Computed values

A (132) slab of NiSi2 (fluorite structure, unreconstructed, terrace ending in a whole Si-Ni-Si layer, vicinal to (111), lowest-energy edge termination in PBEsol at midway chemical potentials, whose least coordinated atom is Si with 5 neighbours, stoichiometric) was studied in GGA-PBEsol (remark: not checked against measurements), where its γ_surf equals 1.49 J m⁻².
Within HSE06 on r²SCAN geometries, a Zn atom (bonded to 4 O; 3.35 Å from the defect) at interstitial H (charge -1; as H on metal; nearest metals Zn at 1.6 Å, Zn at 1.7 Å, In at 2.9 Å, In at 3.1 Å and Zn at 3.3 Å) in amorphous InGaZnO_x (In/Ga/Zn molar ratio 2/1/3) (remark: such values missed their lab check; a learned potential made the glass; usually not the lowest form at this charge) is found to have a C_Q(⁶⁷Zn) of 35.6 MHz.
an undercoordinated O with one Al neighbor near the interface of amorphous Al2O3 on monolayer WSe2 (1.2 Å into the amorphous Al2O3 from interface 2) was studied in HSE06+D3(BJ) (remark: one site in one model; one charge is only metastable; the defect moves or rebonds away from this site; this method missed its lab check), where its thermodynamic charge transition level ε(0/-1) relative to the valence band maximum of monolayer WSe2 equals -1.31 eV, its transition level below conduction band of monolayer WSe2 (0/-1) equals 3.06 eV, its (0/-1) charge transition level above the a-Al2O3 VBM equals 0.91 eV and its trap depth below the conduction band of amorphous Al2O3, 0/-1 transition equals 4.53 eV.
Within scalar-relativistic Hartree-Fock, a single gas-phase pair of neutral F and Mg atoms (lowest electronic state found, head-on collision, by centre-of-mass energy) (remark: not checked against measurements) is found to have a minimum interatomic separation R_min in a collision at 1000 eV of 0.3156 Å and a minimum interatomic separation R_min in a collision at 3000 eV of 0.184 Å.
Within r²SCAN on r²SCAN+rVV10 geometries, one N2 molecule in amorphous organosilica (SiCOH) with a quarter of its siloxane linkages replaced by Si-CH2-Si (represented by Si32C16O48H32) (at one cell's bottleneck, in a ring of 7 Si and 7 O atoms, centred 2.47 Å from the nearest atom of the undisturbed glass, closest contact N to O 2.69 Å) (remark: not checked against measurements; the glass is a bond-switching model) is found to have a permeation barrier (highest point on the lowest-barrier path through the glass, relative to the free gas) of 0.68 eV and an Ea for diffusion (highest transition state on the easiest route through the glass vs. the most stable site) of 0.74 eV.
Within r²SCAN+rVV10//rev-vdW-DF2, bond scission in SiBrCl3* yielding SiCl3* + Br* on Si-terminated TiSi(210) (axes chosen so that b < c < a) (remark: not checked against measurements) is found to have a ΔE_rxn (species adsorbed separately) of -1.63 eV.
A7 P (R-3m) was studied in RPBE + Boltzmann transport with electron-phonon scattering (remark: without dispersion, so weakly bound layers or chains may lie too far apart), where its electrical resistivity due to phonon scattering at 295 K, current along a equals 52.2 μΩ·cm, its phonon-limited electrical resistivity along c at 295 K equals 48.1 μΩ·cm, its electron-phonon resistivity ρe-ph at 295 K (inverse of the orientationally averaged conductivity) equals 50.8 μΩ·cm and its electron mean free path at 295 K, ρλ/ρph equals 7.58 nm.
gaseous SnCl4(PH3)⁻ (doublet, anion of: tetrachloro(phosphine)tin) was studied in ωB97X-D3(BJ), where its maximum Hirshfeld atomic spin population for Cl equals 0.21 and its Hirshfeld spin population (Nα − Nβ) of the phosphine moiety equals 0.04.